PBE predicts that InSc$_{3}$Si$_{4}$O$_{14}$ [C2] (remark: doubtful: it includes the strain energy of another functional's geometry) has an enthalpy of mixing ΔH$_{mix}$ from the C2/m end members In$_{2}$Si$_{2}$O$_{7}$ and Sc$_{2}$Si$_{2}$O$_{7}$ of 2.620 meV atom⁻¹.